MgSc2Se2Te2 (P1)
functional: GGA-PBEsol
shear modulus (VRH average): 6.54 GPa
VRH-averaged elastic modulus E: 17.70 GPa
VRH Poisson's ratio: 0.353
polycrystalline longitudinal sound velocity: 2.703 km/s
aggregate shear-wave velocity VS: 1.289 km/s

In3BN4 (P-43m)
functional: MACE-MPA-0 (machine-learned potential)
shear modulus (VRH average): 64.26 GPa
VRH-averaged elastic modulus E: 170.4 GPa
C11: 224.2 GPa
C12: 132.1 GPa
C44: 80.35 GPa
VRH Poisson's ratio: 0.326

RhAu3 (Pm-3m)
functional: PET-OMAD-S (machine-learned potential)
shear modulus (VRH average): 30.59 GPa
VRH-averaged elastic modulus E: 87.05 GPa
highest Γ-point phonon frequency of the simulation cell: 178.0 1/cm
ΔE_mix vs. Fm-3m Au and Fm-3m Rh: 155.3 meV/atom
VRH Poisson's ratio: 0.423
polycrystalline longitudinal sound velocity: 3.563 km/s

Mo2PtNi (I4/mmm)
functional: PET-OMat-S (machine-learned potential)
shear modulus (VRH average): 100.6 GPa
VRH-averaged elastic modulus E: 265.4 GPa
C11: 310.1 GPa
C12: 231.7 GPa
C13: 189.7 GPa
C33: 356.0 GPa

Cs2Li4Br3Cl3 (I222)
functional: HISS+SOC
shear modulus (VRH average): 9.60 GPa
VRH-averaged elastic modulus E: 24.85 GPa
highest Γ-point phonon frequency of the simulation cell: 385.4 1/cm
energy of mixing ΔE_mix (reference states: CsLi2Br3 and CsLi2Cl3, both in space group P-4m2): 4.309 meV/atom
VRH Poisson's ratio: 0.294
polycrystalline longitudinal sound velocity: 3.197 km/s

Cd4Zn2Se5Te (P3m1)
functional: Stillinger-Weber (force field)
shear modulus (VRH average): 28.35 GPa
VRH-averaged elastic modulus E: 72.97 GPa
C11: 99.66 GPa
C12: 40.21 GPa
C13: 34.05 GPa
C33: 97.59 GPa

K2NbRuO6 (P4/mmm)
functional: GGA-PBEsol
remark: doubtful
shear modulus (VRH average): 118.0 GPa
VRH-averaged elastic modulus E: 293.4 GPa
VRH Poisson's ratio: 0.244
polycrystalline longitudinal sound velocity: 8.277 km/s
aggregate shear-wave velocity VS: 4.818 km/s
Debye temperature from elastic constants: 694.5 K

SbRhF6 (R-3)
functional: SevenNet-0 (machine-learned potential)
shear modulus (VRH average): 23.17 GPa
VRH-averaged elastic modulus E: 51.18 GPa
C11: 44.41 GPa
C12: -6.35 GPa
C13: 19.63 GPa
C33: 62.60 GPa

Re2CoSn3 (Cmmm)
functional: SevenNet-0 (machine-learned potential)
shear modulus (VRH average): 20.04 GPa
VRH-averaged elastic modulus E: 57.13 GPa
VRH Poisson's ratio: 0.425
polycrystalline longitudinal sound velocity: 3.760 km/s
aggregate shear-wave velocity VS: 1.355 km/s
Debye temperature from elastic constants: 168.9 K

ordered Cd0.2Zn0.8Se0.8Te0.2 (Imm2)
functional: GGA-PBEsol
shear modulus (VRH average): 23.84 GPa
VRH-averaged elastic modulus E: 63.03 GPa
VRH Poisson's ratio: 0.322
polycrystalline longitudinal sound velocity: 4.044 km/s
aggregate shear-wave velocity VS: 2.074 km/s

Rb4HCl3 (Pm-3m)
functional: PET-OMAD-S (machine-learned potential)
shear modulus (VRH average): 8.74 GPa
VRH-averaged elastic modulus E: 22.09 GPa
highest Γ-point phonon frequency of the simulation cell: 345.1 1/cm
energy of mixing ΔE_mix (reference states: RbCl and RbH, both in space group Fm-3m): 10.83 meV/atom
VRH Poisson's ratio: 0.263
polycrystalline longitudinal sound velocity: 3.139 km/s

Sc2MnRu2Sn (P-3m1)
functional: MACE-MPA-0 (machine-learned potential)
shear modulus (VRH average): 74.34 GPa
VRH-averaged elastic modulus E: 186.8 GPa
C11: 218.7 GPa
C12: 63.13 GPa
C13: 78.94 GPa
C33: 281.1 GPa